First-principles data

At the PBEsol level, cubic ordered K0.5Na0.5ZnF3 (Fm-3m) (remark: doubtful: it includes the strain energy of another functional's geometry) shows an energy of mixing from KZnF3 and NaZnF3 in the Pm-3m structure of 1.580 meV/atom.